Simulation summary

r2SCAN+rVV10 predicts that Bi4TiZr (I422) has a reflectance at 450 nm of 58 %, a reflectance at 550 nm of 58 %, a reflectance at 633 nm of 58 % and a reflectance at 650 nm of 58 %.

r²SCAN gives Ir2Zr3Y (Pmc2_1) a reflectance at 450 nm of 44 %, a reflectance at 550 nm of 47 %, a reflectance at 633 nm of 49 % and a reflectance at 650 nm of 49 %.